First-principles data

1. three-coordinated O vacancy next to the Ti dopant in HfO2 (Δμ(O) = −3 eV): VASP (HSE06 single points, Freysoldt) (remark: Fermi level 2 eV below the conduction edge) formation energy 2.91 eV